Calculated properties

1. the gas-phase reaction [Sc(NH2)3]2 → 2 Sc(NH2)3: a collision-limit estimate on PBE0-D3(BJ) (remark: not checked against measurements) upper bound on log10(k∞/s⁻¹) at 200 °C -9.7, upper bound on log10(k∞/s⁻¹) at 300 °C -4.8, upper bound on log10(k∞/s⁻¹) at 400 °C -1.4